OsAl (Pm-3m, #221), Re impurity, rich limits set by the pure elements or spontaneous vacancies, ignoring other compounds by PBEsol on r²SCAN geometries (remark: the same calculation in r2SCAN missed its lab check; this route is in doubt) -> equilibrium activation energy of diffusion by Os vacancies, from its most stable site (Os-rich) 4.74 eV, equilibrium activation energy of diffusion by Os vacancies, from its most stable site (Al-rich) 3.59 eV